Calculated properties

We ran r2SCAN on wurtzite-structure GaN containing 4.17 at.% calcium and 4.17 at.% silicon relative to total cations (zero stress, one Ga44Ca2Si2N48 special quasirandom structure (SQS)) (remark: not checked against measurements) and found that its electromechanical coupling coefficient k_t² is 1.6 %.

We ran scalar-relativistic LDA on a pair of neutral Ar and Hf atoms in vacuum (zero of energy at infinitely separated atoms, lowest electronic state obtained) (remark: not checked against measurements; lacks spin-orbit coupling, which matters here) and found that its pair interaction energy at an interatomic distance of 1 Å is 137.0 eV, its pair interaction energy at an interatomic distance of 1.1 Å is 90.49 eV, its pair interaction energy at an interatomic distance of 1.2 Å is 59.97 eV, its pair interaction energy at an interatomic distance of 1.3 Å is 40.35 eV, its pair interaction energy at an interatomic distance of 1.4 Å is 27.34 eV and its pair interaction energy at an interatomic distance of 1.5 Å is 18.53 eV.

When the reaction [C4H9O3P]H* + Ru(EtCp)2 → [C4H9O3P]Ru(EtCp)* + EtCpH (Ru(EtCp)2 = bis(ethylcyclopentadienyl)ruthenium) at a full inhibitor layer of butylphosphonic acid (bound by BuPO3H2 + OH* → PC4H10O3* + H2O; 5.4 per nm²), less one molecule per cell, on amorphous Al2O3 with 7.2 OH per nm² (1.11 nm² cell, gas at 10 Pa) is calculated with transition-state theory on r2SCAN+rVV10 (remark: not checked against measurements; one patch of a glass that a learned potential made; the reference layer relaxed to a lower form; the slab has a lower form; with estimated vibrations), the log10 of the net turnover frequency in s⁻¹ at 150 °C, neglecting competing reactions is -20.6, the log10 of the net turnover frequency in s⁻¹ at 250 °C, neglecting competing reactions is -17.1 and the log10 of the net turnover frequency in s⁻¹ at 350 °C, neglecting competing reactions is -14.8.

When the gas-phase reaction MgCp(NH2) → MgCp + NH2 is calculated with PBE0-D3(BJ) (remark: not checked against measurements), the bond dissociation enthalpy at 298 K is 330.5 kJ/mol and the reaction entropy at 298 K and 1 bar is 118 J/(mol K).

When the reaction Rh(acac)(CO)2* → Rh(CO)2* + acac* on Si-terminated MnP-type RhSi(011) (axes b < a < c) (acac: acetylacetonate) is calculated with harmonic transition-state theory on rev-vdW-DF2 (remark: this method missed its lab check on barriers), the 200 °C forward rate constant, log10(k/s⁻¹) is 11.7, the 300 °C forward rate constant, log10(k/s⁻¹) is 11.9, the 400 °C forward rate constant, log10(k/s⁻¹) is 12.0, the 300 °C reverse rate constant per site at unit coverages, log10(k/s⁻¹) is 4.9 and the log10 of the reactive sticking probability at 300 °C is 0.0.

We ran PBEsol on r2SCAN+rVV10 geometries on an unsupported 8-cation-layer ZrO2 (100) slab cleaved from the tetragonal P42/nmc phase (indexed with a = 3.6 Å, b = 3.6 Å, c = 5.2 Å, coverage of 1 HCl per 37 Å² on each surface) (remark: not checked against measurements; sensitive to the arrangement of H) and found that its magnitude of the vacuum-level step across the film is 0.01 eV.

We ran r2SCAN+rVV10 on the etch step (*Si)3SiF + Cl(g) → (*Si)2SiClF + *Si• (Cl• breaking the Si-Si back bond) on Si(111) with one F on each top Si atom (1.15 nm² surface cell) (remark: not checked against measurements; without the halogen atom's spin-orbit coupling) and found that its ΔE_rxn (separated reactants → product) is -1.60 eV and its minimum ΔE_rxn over the sites sampled (separated reactants → product) is -1.71 eV.

We ran PBEsol on HSE06 geometries on interstitial O next to interstitial O in α-quartz SiO2 (P3221) (charge -1, spin 1/2, about C1 symmetry, nucleus: O with 1 O at 1.31 Å and 1 Si at 2.03 Å, part of the defect and with the most spin) (remark: the sign means little, as η is near 1) and found that its electric quadrupole interaction constant eQV_zz/h of O-17 is 12.7 MHz.

When an O atom (bonded to 2 In, 1 Ga and 1 Zn; to 1 In, 1 Ga and 1 Zn without the defect; 3.04 Å from the defect) at an O vacancy holding two H (charge 0; as two H on metals; the missing O was bonded to 2 In and 1 Zn; nearest metals In at 2.0 Å, Zn at 2.3 Å, In at 2.4 Å, Ga at 2.8 Å and Ga at 3.4 Å) in amorphous In-Ga-Zn-O (In:Ga:Zn = 3:2:1) is calculated with HSE06 on r2SCAN geometries (remark: such values missed their lab check; a learned potential made the glass), the ¹⁷O NMR quadrupolar coupling parameter C_Q is -3.27 MHz.

When the reactant complex of the gas-phase reaction Ru(C2H5)Cp(CO) + SiH3NHSiH3 → RuH(N(SiH3)2)(C2H5)Cp(CO) (singlet; second reactant: a molecular model of an imide bridge; surface modeled: silicon nitride) is calculated with PBE0-D3(BJ)//ωB97X-D3(BJ) (remark: not checked against measurements), the H − H(separated reactants) at 298 K is -35.6 kJ/mol.

When H at an interstitial site in amorphous In-Zn oxide (In:Zn = 1:3 at. ratio) (-1 charge state, OH with O bonded to Zn×2 (1.96/2.06 Å) and In (2.27 Å), d(H···O) = 1.59 Å to the next O) is calculated with r2SCAN (remark: a learned potential made the glass; this method's wavenumbers just missed their lab check), the harmonic vibrational frequency of the O-H stretch is 2886 cm^-1, the R_O-H is 1.007 angstrom and the Bader net charge on hydrogen is 0.61 e.

We ran B2GP-PLYP-D3(BJ)//ωB97X-D3(BJ) on the gas-phase dissociative electron attachment e⁻ + GeMe(OMe)3 → GeMe(OMe)2⁻ + OCH3 (remark: not checked against measurements) and found that its reaction threshold energy from thermochemistry at 0 K is 2.07 eV.

We ran PBE0-D3(BJ)/SMD//B3LYP-D4 on the aqueous cleavage of the Ga-O bond of Ga(OH)2(H2O)-OGa(OH)2(H2O) (a cluster model of Ga2O3) by water (helped by NH3) (3 further explicit waters, etchant at 1 mol/L, hydrolysis) (remark: this method missed its lab check; the metal has fewer neighbors than in many solids, so may react far more easily than its film; the metal may hold too few waters; ωB97M-V's barriers on metals are below measured ones; forms with a further bridge, which can be much lower, were left out) and found that its free energy of activation ΔG_act (25 °C, max. rise from reactants or any prior minimum) is 33.7 kJ/mol and its base-10 logarithm of the per-bond Eyring rate in s⁻¹ at 25 °C and an etchant concentration of 1 mol L⁻¹ is 6.9.

We ran PBEsol on perovskite SrTiO3 with 1 In for Ti and 1 Nb for Ti in 4 formula units (lowest arrangement found, stress-free, space group P1) (remark: not checked against measurements) and found that its softest optical mode frequency at Γ (20 atoms per cell, LO-TO splitting not included) is 34 cm^-1 and its highest Γ-point optical phonon frequency (20-atom cell, without LO-TO splitting) is 806 cm^-1.

We ran r2SCAN+rVV10 on a freestanding (011)-oriented monoclinic Hf0.5Zr0.5O2 (P21/c) thin film with a thickness of 6 cation layers (bare, with alternating planes of hafnium and zirconium) (remark: not checked against measurements) and found that its out-of-plane distance between metal-ion layers 1 and 2, numbered from each free surface and averaged over the two is 1.258 angstrom, its out-of-plane distance between metal-ion layers 2 and 3, numbered from each free surface and averaged over the two is 2.294 angstrom and its out-of-plane distance between metal-ion layers 3 and 4, numbered from each free surface and averaged over the two is 1.448 angstrom.

We ran r2SCAN on a freestanding 1.7-nm-thick (001)-oriented thin film of TiSi2 (titanium disilicide) (Fddd, No. 70) (axes chosen so that a < b < c, slab of 8 atomic layers, ordered N overlayer adsorbed on top at a coverage of 5.1 nm⁻², at 300 K, current in the [1-10] direction, from atomic-sphere projections) (remark: magnetic here, unlike the bulk, perhaps spuriously; functionals differ widely on its moments) and found that its G_ads/G_total (ballistic, adsorbed N) is 1.1 %, its fraction of the ballistic conductance carried by layer 1 from the top (Ti/Si) is 15.2 %, its fraction of the ballistic conductance carried by layer 2 from the top (Ti/Si) is 12.9 %, its fraction of the ballistic conductance carried by layer 3 from the top (Ti/Si) is 11.7 %, its fraction of the ballistic conductance carried by layer 4 from the top (Ti/Si) is 11.0 % and its fraction of the ballistic conductance carried by layer 5 from the top (Ti/Si) is 10.5 %.

When InBr2⁻ formation by electron attachment to gas-phase InHBr2 with loss of a neutral hydrogen atom is calculated with PBE0-D3(BJ)//ωB97X-D3(BJ) (remark: not checked against measurements), the reaction threshold energy from thermochemistry at 0 K is -0.57 eV.

When the reaction [C2H3O2]* + HfCp2Cl2 → Cl* + [C2H3O2]Hf(C5H5)2Cl (HfCp2Cl2 = dichlorobis(cyclopentadienyl)hafnium) at a full inhibitor layer of acetic acid (bound by AcOH + NH2* → C2H3O2* + NH3; 4.3 per nm²), less one molecule per cell, on NH2/NH-terminated amorphous Si3N4 (4.3 NH2/nm², 4.3 NH/nm²) (surface cell area 1.16 nm², p = 10 Pa) is calculated with transition-state theory on r2SCAN+rVV10 (remark: not checked against measurements; its edge-sharing tetrahedra may be unusually reactive; one patch of a glass that a learned potential made; the slab has a lower form; with estimated vibrations), the log10 k_des (k_des in s⁻¹) for the gaseous product at 250 °C is 12.5 and the log10 of the reaction probability per impingement at T = 250 °C is -22.4.

We ran scalar-relativistic CCSD(T) on a pair of neutral V and Tl atoms in vacuum (zero of energy at infinitely separated atoms, lowest electronic state obtained) (remark: not checked against measurements; lacks spin-orbit coupling, which matters here) and found that its pair interaction energy at an interatomic distance of 1.6 Å is 16.94 eV, its pair interaction energy at an interatomic distance of 1.8 Å is 7.306 eV, its pair interaction energy at an interatomic distance of 2 Å is 2.682 eV, its pair interaction energy at an interatomic distance of 2.2 Å is 0.544 eV and its pair interaction energy at an interatomic distance of 2.4 Å is -0.575 eV.

We ran HSE06 ΔSCF on r2SCAN+rVV10 geometries on a C atom (bonded to H, O and 2 C) of intact adsorbed iPrOH on bare non-crystalline InGaZnO4 (coverage 0.86 × 10¹⁴ cm⁻²) (remark: its lab check passed, but had no case like this; one small patch, and a learned potential made the glass) and found that its C 1s binding energy (referenced to the vacuum level of the adsorbate-free surface, calibrated to one measured line) is 292.73 eV.

We ran r2SCAN+rVV10 on germanium-doped Hf0.5Zr0.5O2, orthorhombic, space group Pbcn (No. 60), 37.5% cation-site doping (zero stress, one Ge12Hf10Zr10O64 special quasirandom structure (SQS)) and found that its mean net Bader charge of Ge is 2.54 e, its mean net Bader charge of Hf is 2.73 e, its mean net Bader charge of Zr is 2.69 e and its mean net Bader charge of O is -1.32 e.

When Hf(OtBu)4 adsorbed on bare Cu(111) (coverage 0.67 per nm², intact) is calculated with vdW-DF2 (remark: the same calculation in r2SCAN+rVV10 missed its lab check), the adsorption energy, negative when adsorption is favourable is -0.29 eV.

When (Gd, Ta) co-doped monoclinic Hf0.5Zr0.5O2 (P21/c) with 3.12% Gd and 3.12% Ta on the cation sites (zero stress, one Hf15Zr15GdTaO64 special quasirandom structure (SQS)) is calculated with HSE06 (remark: not checked against measurements), the pseudocubic short-axis length is 5.147 angstrom, the middle pseudocubic lattice parameter is 5.191 angstrom and the longest edge of the pseudocubic cell is 5.320 angstrom.

When a Zn atom (neighbours O at 1.92, 1.97, 2.00 and 2.18 Å; H at 1.72 Å; nearest metal Zn at 2.95 Å; 1.72 Å from the defect) at interstitial H (charge 0; as H on metal; nearest metals Zn at 1.7 Å, Zn at 1.8 Å, In at 2.4 Å, Zn at 3.2 Å and In at 3.3 Å) in amorphous In-Zn oxide (In:Zn = 1:1) is calculated with HSE06 on r2SCAN geometries (remark: a learned potential made the glass; the structure isn't a minimum in HSE06; this form is never the stable one in HSE06), the s-projected atomic spin population (PAW sphere) is -0.011 electrons, the p-electron spin moment of the atom within its PAW sphere is 0.004 electrons and the d contribution to the atomic spin moment inside the PAW sphere is 0.069 electrons.